DFT results

Formula & Space group & System & Functional & Result \\
\hline
Ga$_{2}$SiSe & I$\bar{4}$2d & shear strain of +3% between the [100] and [001] directions & PBEsol & median energy of optical excitations 3.346 eV; E$_{strain}$ 2.799 meV per atom; shearing stress (τ) 1.302 GPa \\
β-SrGeP$_{2}$O$_{8}$ & - & - & PBEsol & median energy of optical excitations 11.54 eV \\
Sc4Si3GeO14 & R-3m & - & r2SCAN & median energy of optical excitations 9.464 eV \\
In$_{2}$Ga$_{2}$Al$_{3}$As$_{7}$ & R3m & same cell size and shape as In$_{2}$Ga$_{2}$Al$_{3}$P$_{7}$ & PBEsol & median energy of optical excitations 4.261 eV \\
Al$_{3}$B$_{3}$N$_{3}$SbP$_{2}$ & P31m & (0001)-plane biaxial strain: -0.75% & r2SCAN & median energy of optical excitations 5.857 eV; E$_{strain}$ 1.893 meV per atom; mean in-plane stress σ$_{∥}$ (positive = tensile) -3.204 GPa \\
BaAgAlF$_{6}$ & P312 & - & mTASK & median energy of optical excitations 20.33 eV \\
SiH$_{4}$ & C2/c & at a pressure of 2 GPa & HSE06+BSE & median energy of optical excitations 7.162 eV \\
Zr2HfS2Se4 & P3m1 & +0.75% biaxial strain in the (0001) plane & rev-vdW-DF2 & median energy of optical excitations 2.568 eV; E$_{strain}$ 1.100 meV per atom; mean in-plane stress σ$_{∥}$ (positive = tensile) 1.037 GPa \\
Bi$_{4}$Ge$_{3}$O$_{12}$ & I4/mmm & +3% uniaxial strain parallel to [110] & r2SCAN+D3(BJ) & median energy of optical excitations 7.014 eV; E$_{strain}$ 6.995 meV per atom; σ$_{uniaxial}$ (tensile > 0) 6.373 GPa \\
FrNa2LiCu2P2 & C2/m & at 4 GPa & r2SCAN & median energy of optical excitations 3.438 eV \\
BaBiSe$_{2}$F & P4/nmm & - & WC & median energy of optical excitations 1.765 eV \\
double perovskite Sr2AlTaO6 & Fm-3m & -2% uniaxial strain along [110] & r2SCAN & median energy of optical excitations 9.846 eV; E$_{strain}$ 4.840 meV per atom; σ$_{uniaxial}$ (tensile > 0) -6.382 GPa \\